| compound | space group | method | ρ0λ along c [10⁻¹⁶ Ω m²] |
|---|---|---|---|
| Zr2Ni2GeSi | P4mm | r²SCAN | 40.39 |